Computed values

Crystal & Space group & Functional & Remark & Static permittivity & measured \\
\hline
O6Sr2TiZr & I4/m & DFT (PBE) & - & 111.5 & - \\
Cd2CsF6Rb & Fm-3m & DFT (PBE) & - & 13.1 & - \\
BrCl3K4 & Pm-3m & r2SCAN meta-GGA & - & 5.0 & - \\
OsP8Ru3 & C2/m & DFT (PBEsol) & doubtful & 31.1 & - \\
Br3I5Mg4 & Cm & PBE+D3(BJ) & - & 7.0 & - \\
fluorite CdF2 & Fm-3m & DFT (PBEsol) & - & 8.2 & static permittivity 8.33 (fluorite, 298 K) \\
As3Li4PZn4 & P-43m & DFT (PBEsol) & doubtful & 17.4 & - \\
MgBr2 & C2/m & PBE+D3(BJ) & - & 6.2 & - \\